[r2SCAN] alpha-cristobalite SiO₂, V_O⁰ center, silicon-rich, 24 atoms/cell (remark: doubtful: it includes the strain energy of another functional's geometry): E_form = 1.1 eV
[PBEsol] Ge₅C₃ (space group Pmm2), P_C center (site 2 of 2), doped with 8.33% phosphorus: cell parameter a = 3.439 Å, cell parameter along the b axis = 7.010 Å, unit-cell parameter c = 4.896 Å, average bond length at the dopant site (4 nearest neighbors) = 2.308 Å, ΔV_atom/V_atom = 4.071 %
[LDA] HfP(0 0 1) surface (space group Fm3̄m), thickness t = 10.5 Å: DOS near EF (about ±0.2 eV) = 0.576 states/eV per atom
[HSE06@PBE] Si2N2O (space group Cmc21), (110) surface, 18.8 Å film: computed energy band gap = 5.3 eV